DFT results

vacancy-ordered double perovskite cesium hexaiodotitanate, temperature: 600, doping: 21
functional: r2SCAN
complexity factor with 10²¹ electrons per cm³ at 600 K: 0.6
ratio of the best axis's peak power factor with electrons at 600 K to the worst axis's at that doping: 1.0
complexity factor with 10²¹ holes per cm³ at 600 K: 3.1
ratio of the best axis's peak power factor with holes at 600 K to the worst axis's at that doping: 1.0

CsZnTiOF$_{5}$ [Imma, orthorhombic], temperature: 600, doping: 21
functional: r2SCAN
complexity factor with 10²¹ electrons per cm³ at 600 K: 2.9
ratio of the best axis's peak power factor with electrons at 600 K to the worst axis's at that doping: 511.3
complexity factor with 10²¹ holes per cm³ at 600 K: 2.2
ratio of the best axis's peak power factor with holes at 600 K to the worst axis's at that doping: 32.0